Calculated properties

## Ta-Nb-Ru-Cu compound TaNbRuCu (space group P2/m, #10)
optB88-vdW results
calculated band gap: 0.00 eV

## scheelite-type ZrGeO4, ε_biax = +1.5% in the (001) plane
DD-r2SCANH results
calculated band gap: 6.42 eV

## Hg3AsClI2 (space group Pm)
HSE results
calculated band gap: 1.08 eV

## InAl2PSb2 (space group P3m1, #156)
LDA results
calculated band gap: 0.00 eV

## lanthanum tantalum oxide (LaTaO4) (space group I41/amd, #141), in the LaVO4 lattice
HSE results
calculated band gap: 6.45 eV

## strontium magnesium rhodium germanide (SrMgRh2Ge2) (space group P-3m1, #164)
HSE results
calculated band gap: 0.00 eV

## PtNi5 (space group P-6m2), +1.5% biaxial strain in the (0001) plane
r²SCAN results
calculated band gap: 0.00 eV

## chalcopyrite LiInTe2
MN15-L results
calculated band gap: 1.88 eV
experiment: band gap = 1.5 eV (tetragonal, direct)

## Ca-Au-Sn compound Ca3AuSn2 (space group P4/mmm, #123)
optB86b-vdW results
calculated band gap: 0.00 eV

## chalcopyrite AgGaSe2 (space group I-42d, #122)
HSE results
calculated band gap: 1.41 eV
experiment: band gap = 1.83 eV

## BaRh2Ga3 (space group P6/mmm)
r2SCAN+SOC results
calculated band gap: 0.00 eV

## lanthanum indium iron oxide (La2InFeO6) (space group R-3, #148), in the La2GaFeO6 lattice
HISS results
calculated band gap: 4.27 eV

## Al4AsSb3 (space group P3m1)
HSE results
calculated band gap: 0.87 eV

## Mg2HgZn5Se8 (space group P3m1)
r2SCAN+rVV10 results
calculated band gap: 1.04 eV

## tin lead carbide (SnPb5C2) (space group I-4, #82)
GGA-PBEsol results
calculated band gap: 0.00 eV

## Hg3Zn4Se7 (space group I-4m2)
HSE results
calculated band gap: 1.07 eV

## Sc-V-Zn compound Sc2VZn (space group P4/mmm, #123)
HSE results
remark: not the ground state; doubtful
calculated band gap: 0.00 eV

## Ta-Mo compound Ta3Mo2 (space group I4/mmm, #139)
HISS results
calculated band gap: 0.00 eV

## Ta-Pd-Al compound TaPd6Al (space group P4/mmm, #123)
r2SCAN-L results
calculated band gap: 0.00 eV

## Zr-V-Al compound Zr2VAl3 (space group R-3m, #166), +2.4% axial strain along [0001] at fixed cross-section
HSE results
calculated band gap: 0.00 eV

## MgCd2S2Se (space group I-4m2, #119), biaxially strained by +2.4% in the (001) plane, cell otherwise fixed
HSE results
calculated band gap: 2.27 eV

## Ti-V-Nb compound TiVNb6 (space group P4/mmm, #123)
HSE results
calculated band gap: 0.00 eV

## LiCu2VSe2S2 (space group P2)
DD-r2SCANH results
calculated band gap: 2.26 eV

## francium cadmium chloride (FrCdCl3) (space group Pm-3m, #221)
PBE0 results
calculated band gap: 3.76 eV